Simulation summary

When La$_{3}$Ni$_{2}$Zn$_{2}$ (space group C2/m) is calculated with DFT-r2SCAN, the bulk modulus K is 53 GPa.

We ran DFT-r2SCAN on Na$_{6}$BeO$_{4}$ (space group P6$_{3}$mc) and found that its mean net atomic charge of Na from Bader analysis is 0.83 e, its mean net atomic charge of Be from Bader analysis is 1.74 e and its mean net atomic charge of O from Bader analysis is -1.68 e.

When Ti4N (space group Cmmm) is calculated with DFT-r2SCAN, the ρλ along the worst axis is 29.7 ×10⁻¹⁶ Ω m².

We ran DFT-r2SCAN on W$_{2}$Rh$_{4}$Pt$_{3}$ (space group C2/m) and found that its ε$_{2}$^inter(3 eV) is 24 and its ε$_{2}$^inter(5 eV) is 7.8.

When MnCo$_{3}$ (space group Immm) is calculated with DFT-r2SCAN, the d(log moment)/d(log volume) is 0.43 and the hydrostatic bulk modulus is 180 GPa.

We ran r²SCAN+U on MnRhAsO$_{6}$ (space group P$\bar{3}$1c) and found that its As 4p orbital occupancy per atom is 1.1, its occupied As 4p band center relative to the Fermi level is -6.70 eV, its O 2p orbital occupancy per atom is 4.9 and its occupied O 2p band center relative to the Fermi level is -4.04 eV.

When TiNb$_{3}$O$_{2}$Cl$_{7}$ (space group C2/c) is calculated with DFT-HSE06, the computed direct band gap is 1.85 eV.

When ScZn4Al (space group C2/m) is calculated with DFT-r2SCAN, the ε$_{2}$^inter(0.5 eV) is 37, the ε$_{2}$^inter(0.75 eV) is 30, the ε$_{2}$^inter(1 eV) is 27, the ε$_{2}$^inter(1.25 eV) is 32, the ε$_{2}$^inter(1.5 eV) is 30 and the ε$_{2}$^inter(2 eV) is 25.